{"formula": "Ru2Si2Zr", "case": "thin (100)-oriented layer, slab thickness of about 8 Å, indexed in the ordered cell, Ru atoms nearest the surface replaced with Pd", "xc": "hybrid DFT (HSE06)", "remark": "doubtful", "work function Φ [eV]": 4.7}
{"formula": "CoPS", "sg": "Pmn21", "case": "(010) surface, 17.5 Å film", "xc": "HISS", "remark": "doubtful", "work function Φ [eV]": 5.4}
{"formula": "In2PdZr", "sg": "P4/mmm, #123", "case": "(110) surface plane, film 4.5 angstroms in thickness", "xc": "hybrid DFT (HSE06)", "work function Φ [eV]": 4.2}
{"formula": "Mo2Ni", "sg": "I4/mcm, #140", "case": "(101) surface plane, film 3.7 angstroms in thickness", "xc": "DFT (r2SCAN)", "work function Φ [eV]": 4.4}
{"formula": "Ag2Au3In", "sg": "P-6m2, #187", "case": "(11-20) surface plane, film 7.4 angstroms in thickness", "xc": "DFT (PBEsol)", "work function Φ [eV]": 4.6}
{"formula": "Ga2Ti2Y", "sg": "I4/mmm, #139", "case": "(100) surface plane, film 4.0 angstroms in thickness", "xc": "hybrid DFT (HSE06)", "work function Φ [eV]": 3.7}
{"formula": "Al3Ru2Zn", "sg": "P4/mmm, #123", "case": "(101) surface plane, film 5.8 angstroms in thickness", "xc": "DFT (PBEsol)", "work function Φ [eV]": 4.1}
{"formula": "D019 InNi3", "case": "(0001) surface plane, film 4.2 angstroms in thickness", "xc": "optB88-vdW", "work function Φ [eV]": 4.6}
{"formula": "AuPt3", "sg": "Pmmm, #47", "case": "(110) surface plane, film 4.6 angstroms in thickness", "xc": "DFT (r2SCAN)", "work function Φ [eV]": 5.6}
{"formula": "pyrite-type O2Rh", "case": "(001) surface plane, film 14.4 angstroms in thickness", "xc": "r2SCAN+D3(BJ)-ATM", "work function Φ [eV]": 5.8}
{"formula": "Al2CuIr", "sg": "Cmme, #67", "case": "(110) surface plane, film 6.4 angstroms in thickness", "xc": "rev-vdW-DF2", "work function Φ [eV]": 5.1}
{"formula": "Se4SnTa2", "sg": "Imm2, #44", "case": "(100) surface plane, film 8.5 angstroms in thickness", "xc": "vdW-DF2", "work function Φ [eV]": 4.5}
{"formula": "CaTl3", "sg": "Pm-3m, #221", "case": "(111) surface plane, film 16.5 angstroms in thickness", "xc": "r2SCAN+SOC", "work function Φ [eV]": 3.6}
{"formula": "BaNiCu2", "sg": "R3m", "case": "(11-20) surface, 4.2 Å film", "xc": "DFT (PBEsol)", "work function Φ [eV]": 3.5}
{"formula": "Cu3Au-type Pd3Pu", "case": "(111) surface plane, film 7.0 angstroms in thickness", "xc": "DFT (r2SCAN)", "work function Φ [eV]": 4.1}
{"formula": "Mg3Sr4Zn2", "case": "thin (110)-oriented layer, thickness ≈ 8 Å, indices referred to the ordered cell", "xc": "DFT (PBEsol)", "work function Φ [eV]": 2.7}
{"formula": "O2V", "sg": "P-1, #2", "case": "(100) surface plane, film 9.2 angstroms in thickness", "xc": "DFT (PBEsol)", "work function Φ [eV]": 5.9, "observed": "O2V (P21/c): work function 4.81 eV"}
{"formula": "Ga2S2Te", "sg": "R-3m, #166", "case": "isolated sheet, layer number N = 1", "xc": "r2SCAN-L", "work function Φ [eV]": 5.3}
{"formula": "BaInSnZn2", "case": "thin (100)-oriented layer, slab thickness of about 9 Å, indexed in the ordered cell, In atoms nearest the surface replaced with Ag", "xc": "DFT (r2SCAN)", "work function Φ [eV]": 3.3}
{"formula": "AlCoHfRu", "sg": "F-43m, #216", "case": "(110) surface plane, film 6.5 angstroms in thickness", "xc": "DFT (r2SCAN)", "work function Φ [eV]": 4.3}
{"formula": "MgSc2Se", "sg": "R-3m, #166", "case": "(11-20) surface plane, film 7.2 angstroms in thickness", "xc": "DFT (r2SCAN)", "work function Φ [eV]": 3.2}
{"formula": "AuBa3", "sg": "R-3m, #166", "case": "(11-20) surface plane, film 6.9 angstroms in thickness", "xc": "hybrid DFT (HSE06)", "work function Φ [eV]": 2.4}
{"formula": "Al6CoGa2", "sg": "P-62m, #189", "case": "(10-10) surface plane, film 17.8 angstroms in thickness", "xc": "HSE03", "work function Φ [eV]": 4.3}
{"formula": "C7Ta6W", "sg": "C2/m, #12", "case": "(100) surface plane, film 9.8 angstroms in thickness", "xc": "r2SCAN+SOC", "work function Φ [eV]": 3.8}